Simulation summary

MoO<sub>2</sub>Br<sub>2</sub>* + B* → MoO<sub>2</sub>Br* + BBr* on Mo(111) by RPBE//rev-vdW-DF2 (remark: only an estimate, as no saddle converged; a reactant or product has no intact minimum) -> ΔE‡ from the separately adsorbed reactants 0.86 eV
C<sub>6</sub>H<sub>6</sub>* + O* → cyclo[CCHCHCHCHCH]* + OH* on the Ru(10-15) surface by optB88-vdW//rev-vdW-DF2 (remark: the same calculation in rev-vdW-DF2 missed its lab check) -> ΔE‡ from the separately adsorbed reactants 1.53 eV